DFT results

When copper incorporated on the platinum sublattice in Rh7Pt (space group #225) (1 of 4 replaced) is calculated with hybrid DFT (HSE06), the energy of substitution is 0.54 eV.

When silver incorporated on the calcium sublattice in β-tricalcium dinitride (1 of 18 replaced) is calculated with r²SCAN+D3(BJ), the energy of substitution is 3.36 eV.

We ran AM05 on cadmium incorporated on the silicon sublattice in zircon-type ZrSiO4 (1 of 6 replaced) (remark: doubtful: it includes the strain energy of another functional's geometry) and found that its energy of substitution is 11.19 eV.

When antimony incorporated on the tellurium sublattice (site 7 of 8) in Hg10SSeTe8 (space group #1) (1 of 16 replaced) is calculated with TM (remark: doubtful: it includes the strain energy of another functional's geometry), the energy of substitution is 0.85 eV.

We ran BEEF-vdW on bromine incorporated on the selenium sublattice (3-fold site) in LaZr4Se8 (space group #166) (1 of 16 replaced) (remark: doubtful: it includes the strain energy of another functional's geometry) and found that its energy of substitution is 0.02 eV.

We ran hybrid DFT (HSE06) on scandium incorporated on the platinum sublattice in VPt3 (space group #221) (1 of 24 replaced) and found that its energy of substitution is -1.63 eV.

When antimony incorporated on the silicon sublattice in ordered FeGe0.5Si0.5 (space group #123) (1 of 8 replaced) is calculated with DFT (r2SCAN), the energy of substitution is 3.20 eV.

We ran DFT (r2SCAN) on phosphorus incorporated on the sulfur sublattice in a sheet of CoTeS (1 of 12 replaced) (remark: doubtful) and found that its energy of substitution is 0.66 eV.

When zirconium incorporated on the tantalum sublattice in TaCoSi (space group #216) (1 of 8 replaced) is calculated with DFT (r2SCAN), the energy of substitution is 0.36 eV.

We ran WC on antimony incorporated on the tantalum sublattice in M'-yttrium orthotantalate (1 of 4 replaced) (remark: doubtful: it includes the strain energy of another functional's geometry) and found that its energy of substitution is 6.48 eV.

We ran SevenNet-0+D3(BJ) (machine-learned potential) on gold incorporated on the indium sublattice in CuAu-ordered copper indium disulfide (space group #115) (1 of 8 replaced) and found that its energy of substitution is 1.62 eV.

We ran MACE-MPA-0 (machine-learned potential) on lithium incorporated on the copper sublattice in La2Pd3CuAl4 (space group #115) (1 of 4 replaced) and found that its energy of substitution is 0.30 eV.

We ran MACE-MPA-0 (machine-learned potential) on Cr substituting for V in VMo2S4 (space group P-1) (1 in 4) and found that its energy of substitution is 0.58 eV.

When tungsten incorporated on the niobium sublattice (site 3 of 4) in ordered Ta0.375Nb0.625P (space group #38) (1 of 10 replaced) is calculated with PET-MAD-S 1.6+D3(BJ) (machine-learned potential), the energy of substitution is 1.49 eV.

We ran DFT (PBEsol) on gold incorporated on the platinum sublattice (site 1 of 5) in Pt7Ag5 (space group #25) (1 of 21 replaced) and found that its energy of substitution is -0.04 eV.

When titanium incorporated on the niobium sublattice (14-fold site) in Nb6CP2 (space group #12) (1 of 18 replaced) is calculated with MACE-MPA-0 (machine-learned potential), the energy of substitution is -0.37 eV.

When copper incorporated on the gallium sublattice in CaRh2GaSi (space group #129) (1 of 6 replaced) is calculated with DFT (PBEsol) (remark: doubtful: it relaxed to a cell whose proportions differ from the given one's by over 8%), the energy of substitution is 1.10 eV.

We ran TPSS on silicon incorporated on the beryllium sublattice in beryllia (space group #136) (1 of 16 replaced) (remark: doubtful: it includes the strain energy of another functional's geometry) and found that its energy of substitution is 5.92 eV.

We ran DFT (r2SCAN) on cadmium incorporated on the aluminum sublattice in Al2MnWO8 (space group #65) (1 of 4 replaced) (remark: doubtful) and found that its energy of substitution is 7.24 eV.

When lead incorporated on the antimony sublattice in Zr5Sb3As (space group #193) (1 of 12 replaced) is calculated with r²SCAN+SOC (remark: doubtful: it includes the strain energy of another functional's geometry), the energy of substitution is 0.69 eV.

We ran TPSS on Y substituting for Sc in Sc2IrAl (space group Fm-3m) (1 in 16) (remark: doubtful: it includes the strain energy of another functional's geometry) and found that its energy of substitution is 0.56 eV.

When yttrium incorporated on the barium sublattice in BaSr2SnN (space group #10) (1 of 6 replaced) is calculated with DFT (r2SCAN) (remark: doubtful: it includes the strain energy of another functional's geometry), the energy of substitution is -1.85 eV.

We ran hybrid DFT (HSE06) on arsenic incorporated on the silicon sublattice in tau4-FeAl3Si2 (space group #60) (1 of 8 replaced) and found that its energy of substitution is -0.12 eV.

When cadmium incorporated on the aluminum sublattice in In2AlAs3 (space group #8) (1 of 5 replaced) is calculated with PET-OMat-S (machine-learned potential), the energy of substitution is 1.06 eV.

When titanium incorporated on the aluminum sublattice in RuAl2 (space group #139) (1 of 18 replaced) is calculated with hybrid DFT (HSE06), the energy of substitution is 0.99 eV.

We ran r²SCAN+D3(BJ)-ATM+SOC on Sb substituting for Pd in Pd3In7 (space group Im-3m) (1 in 12) (remark: doubtful: it includes the strain energy of another functional's geometry) and found that its energy of substitution is 2.61 eV.

When mercury incorporated on the aluminum sublattice in Ca3Al3Si2NbO14 (space group #150) (1 of 6 replaced) is calculated with DFT (PBEsol), the energy of substitution is 8.97 eV.

We ran PET-OMat-S (machine-learned potential) on nickel incorporated on the platinum sublattice (site 1 of 3) in Sr2Pt4Ga3As (space group #21) (1 of 12 replaced) (remark: doubtful) and found that its energy of substitution is 1.05 eV.

We ran DFT (r2SCAN) on N substituting for S in NiAs-type NbS (space group P63/mmc) (1 in 18) and found that its energy of substitution is 0.89 eV.

When fluorine incorporated on the oxygen sublattice (site 2 of 3) in Sn5O6 (space group #14) (1 of 24 replaced) is calculated with DFT (LDA) (remark: doubtful: it includes the strain energy of another functional's geometry), the energy of substitution is 0.39 eV.

When germanium incorporated on the aluminum sublattice (site 4 of 6) in Al3As2Sb (space group #1) (1 of 12 replaced) is calculated with DFT (PBEsol), the energy of substitution is 1.19 eV.

We ran DFT (PBEsol) on titanium incorporated on the platinum sublattice in L10 NiPt (1 of 16 replaced) and found that its energy of substitution is -2.19 eV.